[r2SCAN] Cs3V5O14 (P31m, no. 157): single-crystal elastic constant C11 = 119 GPa, single-crystal elastic constant C12 = 64.6 GPa, single-crystal elastic constant C13 = 20.9 GPa, single-crystal elastic constant C33 = 30.9 GPa, single-crystal elastic constant C44 = 17.1 GPa, single-crystal elastic constant C15 = -2.0 GPa
[r2SCAN] SrCuZn2Ga (Imm2, no. 44): 4p orbital population per Ga atom (occupied states) = 3.2, barycentre of the filled part of the Ga 4p band referenced to the Fermi energy = -2.43 eV